Simulation summary

r2SCAN+rVV10 gives Ni3Sn4 (001)/BaZrO3 (100) (remark: this method failed a lab check: work of separation) a work of separation (WoS) of 0.908 J/m^2.
r2SCAN+rVV10 predicts that Nb6C5 (021)/hexagonal BN (0001) (remark: this method failed a lab check: work of separation) has a work of separation (WoS) of 0.613 J/m^2.